- triclinic Hg₂Zn₃Se₂STe₂ (No. 1), P1 configuration, 59% heteroatomic pairs: SCAN+rVV10 (remark: doubtful: it includes the strain energy of another functional's geometry) energy relative to the Cm ordering with 46% unlike pairs 2.469 meV per atom